- chalcopyrite silver aluminium telluride: DFT (PBEsol) effective mass of electrons 0.10 m_e
- Be<sub>2</sub>SSe [I-42d], (100)-plane biaxial strain: -2%: TASK (remark: doubtful) effective mass of electrons 0.34 m_e
- AlAsIn<sub>3</sub>P<sub>3</sub> [P3m1], (0001)-plane biaxial strain: -2.25%: r²SCAN+D4 effective mass of electrons 0.11 m_e
- CdI2-type silicon disulfide [P-3m1], under 4 GPa pressure: r²SCAN+D3(BJ) effective mass of electrons 0.35 m_e
- I<sub>6</sub>RbTa [R-3m]: HSEsol effective mass of electrons 1.57 m_e
- AuGeInS<sub>4</sub> [I-4]: DFT (PBEsol) effective mass of electrons 0.16 m_e
- SbAlBr6 [C2/m]: vdW-DF-C09 effective mass of electrons 1.45 m_e
- C<sub>6</sub>H<sub>10</sub>S<sub>2</sub> [P2<sub>1</sub>/c], (001)-plane biaxial strain: +1.5%: r²SCAN+D3(BJ) (remark: doubtful) effective mass of electrons 0.88 m_e
- C10H15N3O8 [P1]: r²SCAN+D3(BJ) (remark: doubtful) effective mass of electrons 5.13 m_e
- BeSe [P63/mmc], at 6 GPa: HLE16 effective mass of electrons 0.40 m_e
- BeNa<sub>2</sub>Se<sub>3</sub>SiTe [P1]: DFT (PBEsol) (remark: doubtful) effective mass of electrons 0.98 m_e
- silver metasilicate [P2<sub>1</sub>2<sub>1</sub>2<sub>1</sub>], uniaxial [010] strain of -1.6%: DFT (r2SCAN) effective mass of electrons 0.51 m_e